Calculated properties

Compound & Symmetry & Case & Functional & Result \\
\hline
CaReF6 & R-3 & +2% biaxial strain in the (11-20) plane & HSE06 & calculated energy gap 4.02 eV \\
TaW3 & Cmcm & - & HISS & calculated energy gap 0.00 eV \\
NbMoRuPt & Ama2 & - & HSEsol+SOC & calculated energy gap 0.00 eV \\
YNiSi & P-6m2 & - & OFR2 & average DOS within approximately ±0.2 eV of the Fermi level 0.874 states/eV per atom; average Fermi velocity 3.946 10⁵ m/s \\